Calculated properties

DD-PBE0 on HSE06 geometries gives a nearest-neighbor Ca(Al)–Li(Al) pair in wurtzite aluminum nitride (charge 0, spin 1/2, about C1 symmetry, nucleus: Al with 4 N at 1.84 to 1.96 Å, 2.79 Å from the atom with the most spin) an e²qQ/h of ²⁷Al of 11.5 MHz and an integrated spin magnetization in the atom's Voronoi volume of 0.004 electrons.
optB88-vdW//rev-vdW-DF2 predicts that the surface reaction CH₂CHCH_ads → CHCHCH_ads + H_ads on C54-type TiSi₂(131) terminated by both Si and Ti atoms (axis convention a < b < c) (remark: the same calculation in rev-vdW-DF2 missed its lab check) has a barrier height from the adsorbed reactant to the transition state of 0.75 eV.
ωB97M-V/SMD//B3LYP-D4 predicts that the water-phase oxidation of Si-Si in the silicon model cluster SiH(OH)₂-SiH₃ by H₂O₂ with the F⁻ anion (stepwise oxidation by 1 molar preassociated etchant with 3 added explicit waters) (remark: this method missed its lab check) has a relative electronic energy of the pre-reactive complex (separated reactants set to zero) of -56.7 kJ mol⁻¹, an electronic energy of the first transition state (Si–O bond formation with hydrogen transfer) with respect to the isolated reactants of 0.4 kJ mol⁻¹, a ΔEel(separated reactants → intermediate adduct) of -3.2 kJ mol⁻¹, an electronic energy of the second transition state relative to the separated reactants (Si-O forms, Si-Si breaks, O-O breaks and 2 H transfers) of 9.6 kJ/mol and an electronic energy of the post-reaction complex with respect to the separated reactants of -607.5 kJ mol⁻¹.
RPBE//r2SCAN+rVV10 predicts that initially bare Au(111), after adsorbing 6.9 O per nm² (0.87 nm² cell) (remark: a rebuilt layer, which a real surface needn't reach; r2SCAN+rVV10 missed its lab check on level shifts) has an electronic work function of 6.09 eV and a work function shift with respect to the unmodified surface of 1.10 eV.
hybrid DFT (HSE06) predicts that an O vacancy near the interface of amorphous SiO2 on β-Ga2O3(-201) (2.9 Å into the β-Ga2O3 from interface 1, at a site bonded to 4 Ga) (remark: one site in one model; a metastable level; not converged with the cell's size; this method missed its lab check; includes rebonding) has a vertical level above valence band of β-Ga2O3 (charge +2 to +1) of 4.49 eV, a reorganisation energy released in charge state +1 after vertical charge transition from +2 of 1.01 eV, a vertical level above valence band of β-Ga2O3 (charge +1 to +2) of 1.47 eV, a reorganisation energy released in charge state +2 after vertical charge transition from +1 of 2.01 eV and a ΔQ between the relaxed geometries of charge states +2 and +1 of 10.4 amu^½ Å.
HSE06//r2SCAN+rVV10 gives the reaction O(surface) + 2 HCl(g) → 2 Cl(surface) + H2O(g) on initially bare monoclinic WO₃ (001) surface after exchanging 5.5 O nm⁻² for 2 Cl apiece (cell area 1.08 nm²) (remark: not checked against measurements; a rebuilt layer, which a real surface needn't reach) a ΔEr averaged over coverage from 0 to this value of 0.24 eV and a coverage-averaged reaction energy, 3.7 nm⁻² → this coverage of 1.15 eV.
DFT (r2SCAN) predicts that aluminum at the coincidence-lattice interface between Ir(111) and the N-terminated (0001̄) face of wurtzite-structure AlN (lowest-energy site, one solute atom per 0.77 nm², 4:3 surface unit cell match, twist angle 30°, AlN strain 1% and 1%) (remark: an idealized interface, with no sites tried inside the AlN) has a minimum Al-N distance from the solute of 1.90 angstrom, a minimum Al-Ir distance from the solute of 2.50 angstrom, an atoms-in-molecules (AIM) charge of the Al solute atom of 2.22 e and a volume of the Voronoi polyhedron around the Al solute of 16.2 Å^3.
DFT (r2SCAN) predicts that tetragonal (P42/nmc) Hf₀.₇₅Zr₀.₂₅O₂:Gd with Gd at a cation-site fraction of 12.5% and compensating V_O at an O-site fraction of 3.12% (stress-free, Hf₂₁Zr₇Gd₄O₆₂ SQS supercell, one configuration) (remark: not checked against measurements; the tetragonal cell has distorted in this method; nearer to cubic than to tetragonal) has a short lattice constant of the pseudocubic cell of 5.128 angstrom, an intermediate pseudo-cubic cell parameter of 5.142 angstrom and a max(apc, bpc, cpc) of 5.188 angstrom.